At the PET-OMat-S (machine-learned potential) level, Pd2Al3Sn [Pn-3m, cubic] shows a B0 of 103 GPa. According to PET-MAD-S 1.6+D3(BJ) (machine-learned potential), Po3TeSe8 [P2/m] has a B0 of 28 GPa. At the PBEsol level, CsRbO2 [C2221] shows a B0 of 30 GPa. According to PBEsol, Li4AgCl5 [R-3m, rhombohedral] has a B0 of 37 GPa. According to PET-MAD-S 1.6+D3(BJ) (machine-learned potential), YPdP [F-43m, cubic] has a B0 of 148 GPa. At the LDA level, LuTeH [P-6m2, hexagonal] shows a B0 of 87 GPa. At the HSE06+D3(BJ) level, I4Br3F [Imm2, orthorhombic] shows a B0 of 11 GPa. According to MACE-MPA-0 (machine-learned potential), NaAlSnPbO6 [R3, rhombohedral] has a B0 of 121 GPa.